First-principles data

compound	space group	system	method	remark	result
Ca3CrZr4As8O32	#121	-	B3LYP	the magnetic order is undecided	largest site-resolved magnetic moment 3.27 μ_B; spontaneous magnetization 0.08 T
Zn2V2O7 (zinc pyrovanadate)	#2	Va_O^0 center, in the oxygen-rich limit	r2SCAN meta-GGA	-	E_f 3.5 eV
Hf4C3N	#166	-	r²SCAN+rVV10	-	elastic shear modulus 205 GPa; Young's modulus 485 GPa
ZnLa2Si	#11	-	r2SCAN meta-GGA	-	elastic shear modulus 29 GPa; Young's modulus 74 GPa